First-principles data

formula & symmetry & system & functional & computed band gap [eV] \\
\hline
VRu & - & (110) film, about 13 Å thick, with Pt for the outermost Ru & PBEsol & 0.0 \\
ZnAl3 & P4/mmm & (110) surface, 4.0 Å film & HSE06 & 0.0 \\
La2AlSi & Amm2 & - & LDA & 0.0 \\
Ti4AuZn & P4/mmm & - & PBEsol & 0.0 \\
Ni2GaGe2 (100) surface & Pmmn & 4.0 Å slab & HSE06 & 0.0 \\
La6IrCo & P-1 & - & HSE06 & 0.0 \\
Sr2CaAu2 & P4/mbm & - & HSE06 & 0.0 \\
SrPd2InSn & - & (100) surface slab, ≈9-Å-thick layer with the outermost Sn substituted by Ge, indices in the ordered crystal's lattice basis & vdW-DF2 & 0.0 \\